Calculated properties

Q: What does PBEsol give for FeInNP (#25) (-3% (001) biaxial strain)?
A: The avg. in-plane stress (+ = tension) is -6.894 GPa.

Q: What does r²SCAN give for NiCoRuSi₆ (#44)?
A: The volume per atom is 13.4 Å^3/atom.

Task: estimate the PET-OMAD-S (machine-learned potential) result for BaBrI (#216) (at a pressure of 4 GPa).
Answer: volume per atom 36.5 Å^3/atom

Task: estimate the PBEsol result for ordered Al₀.₇₅In₀.₂₅P (#215) (+1% equibiaxial strain in (001), other strain components zero).
Answer: directional harmonic mean hole mass ⟨1/mh*⟩⁻¹ 0.341 mₑ, energy difference ΔE with respect to the unstrained lattice 2.355 meV atom⁻¹ and avg. in-plane stress (+ = tension) 1.745 GPa

Task: estimate the PBEsol result for a nanosheet of InBiBr₆ (under an in-plane biaxial strain of +1.2%).
Answer: energy difference ΔE with respect to the unstrained lattice 0.653 meV atom⁻¹ and mean normal membrane stress (tension positive) 0.220 N/m

Task: estimate the LDA+U result for V₂TiBaO₈ (#119).
Answer: me* 1.22 mₑ

Task: estimate the PET-OMat-S (machine-learned potential) result for Pt₂Os (#71) (remark: without LO-TO splitting).
Answer: highest-frequency Γ mode without LO–TO splitting 168 1/cm

Q: What does PBE+D3(BJ) give for MoWSe₃Te (#156) (-2.4% uniaxial deformation along [0001], cell otherwise fixed)?
A: The calculated band-gap energy is 0.51 eV.